Crystal  Symmetry  Case  Theory  Remark  Result
amorphous SnO2  -  one Kr atom, at one cell's lowest site, centred 1.86 Å from the nearest atom of the undisturbed glass, closest contact Kr to O 2.63 Å  r2SCAN+rVV10  not checked against measurements; a learned potential made the glass  ΔE_sol (free gas → dissolved state, negative if exothermic) 3.06 eV; solution-energy zero-point correction ΔE_ZPE 0.03 eV
BAs  F-43m  compressed along the [100] axis, cell otherwise free to relax  r2SCAN  -  relative volume change at 12% compressive strain -5.9 %; relative volume change at 14% compressive strain -6.6 %; relative volume change at 16% compressive strain -7.2 %; relative volume change at 18% compressive strain -7.8 %; relative volume change at 20% compressive strain -8.4 %; relative volume change at 22% compressive strain -8.9 %
monoclinic HfO2  -  substitutional lutetium on the hafnium site paired with substitutional tantalum on the hafnium site, charge +1, spin 1/2, about C1 symmetry, nucleus: Hf with 7 O at 2.06 to 2.18 Å, 2.16 Å from the atom with the most spin  PBEsol on HSE06 geometries  -  Voronoi spin population of the atom -0.010 electrons
ordered Hf0.5Zr0.5O2  Pc  substitutional fluorine on the oxygen site paired with the hydrogen interstitial, on the O sublattice with 1 Hf and 2 Zr neighbours, average bond length 2.11 Å, total magnetization 1 μB for q = -1 and 0 μB for q = -2  DD-r2SCAN  one charge is never the lowest (negative U); such values missed their lab check  Franck-Condon photoionization energy for electron release from charge -2 2.25 eV
reaction Ru(CH2CHCHCH2)(PhEt)* + O* → Ru(CH2CHCHCH2)* + cyclo[C(CH2CH3)CH(O)CHCHCHCH]* on Ru(10-15) precovered with 5.9 O per nm²  -  1.69 nm² cell, PhEt: ethylbenzene  harmonic transition-state theory on RPBE//rev-vdW-DF2  the layer rearranges into a higher form than its reference, and a lower one may exist; the search may have missed a lower arrangement of the layer; only an estimate, as no saddle converged; may be too fast, as any rise to the separated fragments isn't counted  base-10 logarithm of the per-site forward rate constant in s⁻¹ at 200 °C and unit coverages -6.1; base-10 logarithm of the per-site forward rate constant in s⁻¹ at 300 °C and unit coverages -2.8; base-10 logarithm of the per-site forward rate constant in s⁻¹ at 400 °C and unit coverages -0.4
the aqueous cleavage of the Si-N bond of SiF3-NHSiH3 (a cluster model of silicon nitride) by water  -  2 further explicit waters, in pure water, associative path  ωB97M-V/SMD//B3LYP-D4  this method missed its lab check; ωB97M-V's Si-N barriers are far below those from measured etch rates  largest free energy barrier at 25 °C measured from the reactants or any preceding minimum 41.0 kJ mol⁻¹; log10 of the Eyring rate constant per bond (s⁻¹) in pure water at 25 °C 5.6
Co  Fm-3m  N-N pair (interstitial N), 108-site supercell, 2.61 Å apart, sharing 2 host neighbours, each N beside 6 Co  r2SCAN  -  relaxation volume change ΔV_rel on pairing -0.5 Å³; maximum host-atom displacement 0.16 Å; Bader charge on N -1.18 e; shortest N-Co interatomic distance 1.85 Å
corundum (Al2O3)  -  substitutional carbon on the aluminum site paired with substitutional lanthanum on the aluminum site, energetically preferred configuration in each charge state  HSE06  its two charges lie on unlike sites or axes; not checked against measurements  ε(+/0) − Ev 4.52 eV; pressure coefficient of ε(+1/0) − EV -1 meV/GPa; pressure coefficient of the (+1/0) transition level relative to the conduction band, as depth below the CBM 52 meV/GPa